First-principles data

| formula | symmetry | method | remark | net spin moment [μ_B/atom] |
|---|---|---|---|---|
| Co3 S1 Se2 | Cmme, orthorhombic | r2SCAN | the magnetic order is undecided | 0.00 |
| Co1 Fe1 K1 S2 | C222, orthorhombic | r2SCAN | - | 0.00 |
| Na2 Ni1 O4 Si1 | Pc, monoclinic | r2SCAN+U | - | 0.00 |
| Fe1 In1 O5 Sr2 | Ima2, orthorhombic | r2SCANh | - | 0.00 |
| Be2 Co1 W1 | P4mm, tetragonal | r2SCAN | - | 0.00 |
| O3 Sn1 Ti1 | R-3, rhombohedral | r2SCAN+U | - | 0.00 |
| rubidium calcium fluoride | P4/mmm, tetragonal | HSE06 | - | 0.00 |
| Bi2 F1 O5 Ta1 | Pc, monoclinic | r2SCAN | - | 0.00 |
| Cs1 O1 Rb1 | P21/c, monoclinic | r2SCAN+rVV10 | - | 0.00 |
| Li3Ni4F18 | P321 | r2SCAN+U | - | 0.12 |
| Fe9 Nb1 O16 | P3m1, trigonal | r2SCANh | - | 0.58 |
| B3 Ca1 Pt6 | P3m1, trigonal | r2SCAN | - | 0.00 |